Crystal & Symmetry & System & Functional & Remark & Defect formation energy [eV] \\
\hline
Cu7Ni & P2/m, #10 & V_Cu^0 (site 4 of 5), supercell size: 32 atoms, chemical potential limit: Ni-rich & r2SCAN & - & 1.2 \\
Sn2TiPb3O9 & P3m1, #156 & V_Pb^0 (site 1 of 3), 30-atom supercell, elemental reference states & PBEsol & doubtful: the cell isn't fully relaxed & 5.0 \\
ordered In0.25Ga0.375Al0.375Sb & P1, #1 & V_In^0 (site 1 of 2), 32-atom supercell, elemental reference states & SCAN+rVV10 & doubtful: it includes the strain energy of another functional's geometry & 2.4 \\
LaSeCl & Pnma, #62 & V_La^0, 24-atom supercell, elemental reference states & MACE-MPA-0+D3(BJ) (machine-learned potential) & - & 7.9 \\
Nb2VSi2 & P4/mbm & neutral Nb vacancy, 30-atom cell, from the pure elements & HSE06 & doubtful: it includes the strain energy of another functional's geometry & 3.2 \\
ZrLiCsF6 & P312, #149 & O_i^0, 27-atom supercell, elemental reference states & WC & - & 2.3 \\
MnLa4OS6 & P63mc, #186 & V_S^0 (3-fold site), 24-atom supercell, elemental reference states & PBEsol & not the ground state & 3.7 \\
Nb6RhAu & Pm-3 & neutral Au vacancy, 32-atom cell, from the pure elements & r2SCAN+D3(BJ) & - & 3.9 \\
VTi2Hf2N5 & R-3m, #166 & Vac_Ti^0, 40-atom supercell, elemental reference states & PBEsol & doubtful & 3.2 \\
TiZnF6 & Fm-3m, #225 & V_Zn^0, 32-atom supercell, elemental reference states & r2SCAN & doubtful: a reported test of magnetic order or of stability may not show what is said of it & 11.0 \\
keutschite (Cu2AgAsS4) & - & H_i^0, 40-atom supercell, elemental reference states & PET-OMat-S (machine-learned potential) & - & 0.6 \\
Ga4Cu7Au3 & P-1, #2 & V_Cu^0 (next to 1 Au, 6 Cu and 4 Ga), 28-atom supercell, elemental reference states & PET-OMat-S (machine-learned potential) & - & 0.2 \\